{"compound": "monoclinic AcO6PaRa2", "space_group": "#12", "method": "DFT-r2SCAN", "density [g/cm³]": 8.72, "cohesive energy [eV/atom]": 6.46}
{"compound": "monoclinic Au2HgSe2", "space_group": "#15", "method": "DFT-HSE06", "magnetic moment [μB per atom]": 0.00}
{"compound": "tetragonal As2CaLi2", "space_group": "#139", "method": "r²SCAN+rVV10", "magnetic moment [μB per atom]": 0.00}
{"compound": "Th2SnO2", "space_group": "I4/mmm", "method": "DFT-PBE", "magnetic moment [μB per atom]": 0.00}
{"compound": "triclinic Ca(OH)2·5H2O", "space_group": "#1", "method": "DFT-r2SCAN", "density [g/cm³]": 1.86, "energy above competing phases [meV/atom]": 31, "cohesive energy [eV/atom]": 3.76}
{"compound": "monoclinic Ba2O6SrW", "space_group": "#12", "method": "DFT-HSE06", "computed least direct gap [eV]": 4.45}
{"compound": "orthorhombic FeNd3O6", "space_group": "#36", "method": "r²SCAN+U", "remark": "4f moments left out", "magnetic moment [μB per atom]": 0.50}
{"compound": "monoclinic F18Na5Ni3", "space_group": "#5", "method": "DFT-HSE06", "computed least direct gap [eV]": 2.54, "density [g/cm³]": 2.93}
{"compound": "tetragonal HfMgN2", "space_group": "#141", "method": "DFT-r2SCAN", "density [g/cm³]": 8.59, "cohesive energy [eV/atom]": 6.09}
{"compound": "orthorhombic Cl2V", "space_group": "#34", "method": "r²SCAN+U+rVV10", "volume [Å³ per atom]": 21.2}
{"compound": "trigonal O9Sr3Ta2Zn", "space_group": "#164", "method": "DFT-r2SCAN", "magnetic moment [μB per atom]": 0.00}
{"compound": "LiRaPt", "space_group": "P63/mmc", "method": "DFT-r2SCAN", "volume [Å³ per atom]": 26.7}
{"compound": "Pb2OF2", "space_group": "P42/mcm", "method": "DFT-HSE06", "formation energy [eV per atom]": -1.86}
{"compound": "blossite (Cu2O7V2)", "method": "r²SCAN+U", "largest altermagnetic splitting [eV]": 0.11, "mean altermagnetic splitting [eV]": 0.015, "lead of the best altermagnetic order over the best other [meV per magnetic atom]": 2.2}
{"compound": "tetragonal AsB2MoTi4", "space_group": "#140", "method": "the RPA on formation and cohesion (on PBEsol's orbitals)", "remark": "from hcp Ti and grey As", "formation energy by the RPA [eV per atom]": -0.80}
{"compound": "orthorhombic B2SSe2", "space_group": "#63", "method": "DFT-HSE06", "computed band gap [eV]": 0.92}